We ran optB88-vdW//r2SCAN+rVV10 on MoO2Br2 adsorbed on a full inhibitor layer of acetic acid (bound by AcOH → C2H3O2* + ½ H2; 5.6 per nm²), less one molecule per cell, on clean TiN(100) (slab cell with a surface area of 1.78 nm²) (remark: not checked against measurements) and found that its adsorption energy for molecular (undissociated) adsorption, negative if favorable is -2.53 eV. When ZrCl4 adsorbed on a full inhibitor layer of (dimethylamino)trimethylsilane (bound by SiMe3(NMe2) + H* → SiC3H9* + C2H7N; 2.5 per nm²), less one molecule per cell, on amorphous HfO2 film surface with an areal OH density of 6.7/nm² (slab cell with a surface area of 1.19 nm²) is calculated with rev-vdW-DF2//r2SCAN+rVV10 (remark: not checked against measurements; one patch of a glass that a learned potential made), the adsorption energy for molecular (undissociated) adsorption, negative if favorable is -1.80 eV. We ran r2SCAN+rVV10 on (1,3-cyclohexadiene)(p-cymene)ruthenium adsorbed on bare Pt(111) (1.07 nm² cell) (remark: crowded by its periodic images; its electronic state is in doubt; the adsorbed molecule has a nearly broken bond) and found that its adsorption energy for molecular (undissociated) adsorption, negative if favorable is -3.45 eV. We ran ωB97M-V//r2SCAN+rVV10 on (1-ethyl-1,4-cyclohexadiene)(ethylbenzene)ruthenium adsorbed on OH-terminated α-cristobalite SiO2(101) (single silanols, 4.9 OH/nm²) (slab cell with a surface area of 1.63 nm²) (remark: not checked against measurements) and found that its adsorption energy for molecular (undissociated) adsorption, negative if favorable is -1.08 eV. We ran HSE06-D3(BJ)//r2SCAN+rVV10 on H2 adsorbed on amorphous Ta2O5 at 4.7 OH·nm⁻² bearing the O-MoH(C5H5)2* species left when Cp2MoH2 reacts with O-H* and gives off H2 (slab cell with a surface area of 1.27 nm²) (remark: not checked against measurements; one patch of a glass that a learned potential made; the precursor's own reaction is doubtful; the slab has a lower form) and found that its adsorption energy for molecular (undissociated) adsorption, negative if favorable is -0.11 eV. When WOCl4 adsorbed on a full inhibitor layer of (dimethylamino)trimethylsilane (bound by SiMe3(NMe2) → SiC5H14N* + ½ H2; 2.0 per nm²), less one molecule per cell, on bare W(110) (1.48 nm² cell) is calculated with rev-vdW-DF2//r2SCAN+rVV10 (remark: not checked against measurements), the adsorption energy for molecular (undissociated) adsorption, negative if favorable is -4.17 eV. When bis(ethylcyclopentadienyl)ruthenium adsorbed on a full inhibitor layer of aniline (bound by aniline → C6H6N* + ½ H2; 4.0 per nm²), less one molecule per cell, on (0001)-oriented Ru with a (2×2) superstructure of hcp-bound O (one O per four surface Ru atoms) (slab cell with a surface area of 1.76 nm²) is calculated with rev-vdW-DF2//r2SCAN+rVV10 (remark: not checked against measurements), the adsorption energy for molecular (undissociated) adsorption, negative if favorable is -0.65 eV. We ran r2SCAN+rVV10 on tetrakis(dimethylamido)hafnium adsorbed on a full inhibitor layer of aniline (bound by aniline → C6H6N* + ½ H2; 3.9 per nm²), less one molecule per cell, on bare Cu(100) slab (slab cell with a surface area of 1.01 nm²) (remark: not checked against measurements) and found that its adsorption energy for molecular (undissociated) adsorption, negative if favorable is -1.08 eV.